Simulation summary

gas-phase reaction CH3N(CH3)CH2CH2NCH2 → HN(CH3)2 + CH2CHNCH2 by RPBE//PBE0-D3(BJ) (remark: not checked against measurements) => heat of reaction, ΔH, at 298 K 19.2 kJ/mol
H atom transfer from adsorbed CH$_3$CC to the Al-terminated Al$_3$Ta(110) surface, leaving CH$_2$CC* by optB88-vdW//rev-vdW-DF2 (remark: not checked against measurements) => ΔE$_{rxn}$ (species adsorbed separately) 0.54 eV
amorphous Al$_2$O$_3$ with 7.2 OH/nm², reaction O-H* + MoCl5 → O-MoCl4* + HCl at a full inhibitor layer of acetylacetone (enol) (bound by Hacac + OH* → C5H7O2* + H2O; 3.6 per nm²), simulation cell cross-section 1.11 nm² by r²SCAN+rVV10 (remark: not checked against measurements; a surface atom is drawn up, over an unknown barrier; an unconfirmed saddle; one patch of a glass that a learned potential made; the slab has a lower form) => energy of the transition state with respect to the separated reactants 1.06 eV, change in transition-state energy on inhibition, inhibited minus uninhibited, most favourable site on each surface 2.38 eV
t-phase Hf$_{0.5}$Zr$_{0.5}$O$_2$ (P42/nmc) with 3.12% Ca (cation-site basis) and 1.56% compensating O vacancies (O-site basis), film constrained in plane to the (111) net of the polar phase, biaxially strained by 0%, own lowest-energy orientation, alloy modeled by one Zr$_{16}$Hf$_{15}$CaO$_{63}$ SQS by PBEsol (remark: not checked against measurements) => tr(ε$_∞$)/3 5.32
the aqueous equilibrium [Zn(NH3)3(H2O)3]²⁺ + NH3 ⇌ [Zn(NH3)4]²⁺ + 3 H2O by DLPNO-CCSD(T)/CBS//B3LYP-D4 plus ωB97M-V/SMD solvation with no outer waters (remark: the same calculation in ωB97M-V/SMD missed its lab check; the method's mean absolute error on like measurements is 9.5 log units) => log10 K$_{assoc}$ at T = 25 °C 11.0
pristine cobalt (0001) substrate, Cl atom (bonded to 3 Co of the surface; one of 2 alike) of reacted Si(nPr)Cl3 (split into C3H7ClSi (on Co) and 2 × Cl (on Co)), adsorbed at a surface density of 1.19 × 10¹⁴ per cm² by r²SCAN ΔSCF on r²SCAN+rVV10 geometries (remark: its lab check passed, but had no case like this; other products may be lower) => Cl 2p3/2 XPS peak position on a Fermi-referenced binding-energy scale calibrated with one measured line 198.71 eV
step NH$_3$* + F* → NH$_2$* + HF* on Mo(321) with a preadsorbed F coverage of 7.2 nm⁻², cell cross-section 1.11 nm^2 by rev-vdW-DF2 (remark: this method missed its lab check on clean surfaces' barriers; an adsorbed state may be short-lived) => reverse activation barrier from the separately adsorbed products 0.39 eV
the gas-phase dissociation Fe(CO)3(CNMe)⁻ → Fe(CO)3 + CNMe⁻ (as loosely held pieces), CNMe: methyl isocyanide by ωB97M-V//ωB97X-D3(BJ) (remark: not checked against measurements) => energy of dissociation at 0 K 3.08 eV
amorphous Si$_3$N$_4$ with NH$_2$ and NH surface densities of 4.3 and 4.3 nm⁻², respectively, F atom (bonded to Si of the surface; F-surface Si 1.65 Å) of reacted XeF2 (split into Xe (with no bond to the surface) and 2 × F (on Si)), adsorbed at a surface density of 0.86 × 10¹⁴ per cm² by r²SCAN+rVV10 (remark: one small patch, and a learned potential made the glass; the surface is metastable, as it has a lower form; other products may be lower) => height above the topmost non-hydrogen atom of the adsorbate-free surface -0.5 angstrom
w-AlN, substitutional Ru impurity at the Al site, [defect] = 1×10²⁰ cm⁻³, q = +1, ignoring scattering from mobile carriers by HSE06 (partly with r²SCAN force constants) + T-matrix and Boltzmann transport (remark: the same calculation in r2SCAN missed its lab check on dopants that give free carriers; the defect's scattering is probably a little low; from a small supercell, whose images affect the defect strongly) => avg. phonon-defect relaxation rate 1/τ$_{def}$ (f = 2 THz) 4.4 ns⁻¹, avg. phonon-defect relaxation rate 1/τ$_{def}$ (f = 3 THz) 240 ns⁻¹, avg. phonon-defect relaxation rate 1/τ$_{def}$ (f = 4 THz) 180 ns⁻¹, avg. phonon-defect relaxation rate 1/τ$_{def}$ (f = 6 THz) 93 ns⁻¹, avg. phonon-defect relaxation rate 1/τ$_{def}$ (f = 8 THz) 82 ns⁻¹, avg. phonon-defect relaxation rate 1/τ$_{def}$ (f = 12 THz) 84 ns⁻¹
monoclinic ZrO2 in P21/c, Si on O's site, on the 4e site with 3 Zr + 1 O neighbours at a mean 2.21 Å, with the pure elements as reservoirs by HSE06 (remark: an unsure finite-size correction; not checked against measurements) => formation energy (E$_F$ = E$_g$/2) 3.95 eV, most stable charge state with the Fermi level at midgap 6 e, E$_{form}$ at the VBM (q = +6) -11.85 eV
Ru(0001)-(2×2) with 0.25 ML of O in hcp sites, O atom (bonded to 3 Ru of the surface) of reacted O3 (split into O (on Ru) and O2 (on Ru)), adsorbed at a surface density of 0.99 × 10¹⁴ per cm² by RPBE ΔSCF on r²SCAN+rVV10 geometries (remark: other products may be lower) => O 1s XPS peak position on a Fermi-referenced binding-energy scale calibrated with one measured line 530.13 eV